wurtzite-stannite Cu2CdSiS4, ε_[010] = -0.75%, uniaxial by M05-2X => theoretical bandgap 5.04 eV; vs observed: unstrained Cu2CdSiS4 (wurtz-stannite, Pmn21): band gap = 2.45 eV (300 K, indirect)
Mo2Si in P4/nmm by hybrid DFT (HSE06) => theoretical bandgap 0.00 eV
LiNbO2 in P63/mmc, +3% uniaxial strain along [11-20] by hybrid DFT (HSE06) => theoretical bandgap 2.06 eV
FeIr4 in I4/m by DFT (PBEsol) (remark: not the ground state) => theoretical bandgap 0.00 eV
AlB2P3 in P3m1 by hybrid DFT (HSE06) => theoretical bandgap 0.82 eV
HgSnSeTe in P3m1, on the lattice of HgZnSeTe by MS-PBEl => theoretical bandgap 0.00 eV
TaNb2Ru in F-43m by hybrid DFT (HSE06) => theoretical bandgap 0.00 eV
Li2GeSe3 in Cc by hybrid DFT (HSE06) => theoretical bandgap 2.68 eV